Task: estimate the HSE06 result for CaAu2Ge2 in I4/mmm, no. 139 (r²SCAN geometry).
Answer: areal ballistic conductance for transport normal to the (001) plane 0.625 ×10¹⁵ S/m², areal ballistic conductance for transport normal to the (100) plane 0.471 ×10¹⁵ S/m², areal ballistic conductance for transport normal to the (110) plane 0.458 ×10¹⁵ S/m², areal ballistic conductance for transport normal to the (101) plane 0.495 ×10¹⁵ S/m² and areal ballistic conductance for transport normal to the (111) plane 0.474 ×10¹⁵ S/m²

Task: estimate the DD-RSH-CAM result for substitutional magnesium on the tungsten site (Mg_W) in tungsten trioxide (WO3) in P2_1/c, no. 14 (remark: a charge may not be stable).
Answer: transition level ε(0/+1) measured from the VBM 1.89 eV, donor ionization energy (0/+1) 1.98 eV, acceptor ionization energy (-1/0) 2.11 eV and transition level ε(-1/0) measured down from the CBM 1.76 eV

Q: What does PBEsol give for wurtzite Al0.75Sc0.25N with 8.33% B on the cation sublattice ((0001) film, biaxial strain ε = -1%, one Al32Sc12B4N48 quasirandom cell, lowest-lying unconstrained +P to −P path found, 48 f.u.) (remark: not checked against measurements)?
A: The transition-state energy for polarization switching, relative to the initial polar state is 51.9 meV per formula unit.

Q: What does RPBE//rev-vdW-DF2 give for the elementary step cyclo[CCHCHCHCHCH]* + O* -> cyclo[CCCHCHCHCH]* + OH* on the Mo(110) surface?
A: The activation barrier with respect to the separately adsorbed reactants is 1.62 eV.

Task: estimate the DD-r2SCAN result for substitutional manganese on the silicon site (Mn_Si) in β-silicon nitride (total spin moment of 4 μB in the -1 charge state and 5 μB in the -2 charge state) (remark: from an extrapolated curve; such barriers missed their lab check, and real ones can be far lower).
Answer: classical h⁺ capture barrier (CCD curve crossing, q_initial = -2) 2.10 eV

Task: estimate the r2SCAN+rVV10 result for the reaction AsH3(g) → AsH2* + H* (dissociative adsorption; AsH2 goes to the Ge atom and H to the Si atom) at the two atoms of one dimer (bare Si and bare Ge) on clean 2×1 surface of pseudomorphic Si0.5Ge0.5(001) with the Si in-plane lattice parameter (in-plane strain −2.0%) (2.36 nm² surface cell) (remark: this method missed its lab check on barriers; a higher saddle may lie on the way; one random arrangement of the alloy; the adsorbed state is at another site).
Answer: activation barrier relative to the adsorbed state 1.20 eV

Q: What does r2SCAN on HSE06 geometries give for cobalt at an interstitial site (Co_i) in gallium nitride (GaN) (charge +2, spin 3/2, about C3v symmetry, nucleus: Ga with 4 N at 1.90 to 2.02 Å and 1 Co at 2.58 Å, 2.58 Å from the atom with the most spin, mean of 3 alike)?
A: The N↑ − N↓ in the atom's Voronoi cell is -0.003 electrons.

Task: estimate the r2SCAN-D4//ωB97X-D3(BJ) result for the product complex of the gas-phase silylation Mo(CH2CHCH2)Cp(CO)2 + Si2H6 → Mo(SiH3)Cp(CO)2 + SiH3CH2CHCH2 (singlet state) (remark: not checked against measurements).
Answer: relative enthalpy at 298 K (vs. separated reactants) -37.7 kJ mol⁻¹

Task: estimate the r2SCAN result for W at the coincidence interface of Rh(111) with cubic (3C) SiC(111) terminated by Si (solute replacing the most compressed Rh atom, one per 0.75 nm², 4:3 surface-cell coincidence, 30° rotation, strain on SiC 0.7% and 0.7%) (remark: not checked against measurements; an idealized interface, with no sites tried inside the SiC).
Answer: solute binding energy relative to a substitutional site in bulk Rh, negative if bound -0.01 eV

Q: What does LAK on r2SCAN geometries give for an O atom (bonded to 3 In and 1 Zn; 3.16 Å from the defect) at an O vacancy holding one H (charge +1; as H on metal; the missing O was bonded to 1 In and 2 Zn; nearest metals Zn at 2.0 Å, Zn at 2.2 Å, In at 2.5 Å, Zn at 3.0 Å and In at 3.1 Å) in amorphous In-Ga-Zn oxide (In:Ga:Zn = 2:1:3) (remark: such values missed their lab check; a learned potential made the glass)?
A: The C_Q (e²qQ/h) of ¹⁷O is 4.32 MHz.

Q: What does dielectric-dependent range-separated hybrid r2SCAN give for a double tellurium vacancy on adjacent sites of one atomic plane in suspended monolayer 2H-MoTe2 (remark: such values missed their lab check)?
A: The transition level ε(0/+1) measured from the VBM is 0.24 eV, the donor ionization energy (0/+1) is 1.66 eV, the position of the +1/0 defect transition level relative to E_vac is -5.16 eV, the acceptor ionization energy (-1/0) is 1.05 eV, the transition level ε(-1/0) measured down from the CBM is 0.85 eV and the position of the 0/-1 defect transition level relative to E_vac is -4.35 eV.

Task: estimate the RPBE//rev-vdW-DF2 result for CHCHC on the Al-terminated (110) surface of Al3Ta (remark: the same calculation in rev-vdW-DF2 missed its lab check).
Answer: formation energy referenced to gas-phase CH4 and H2 4.64 eV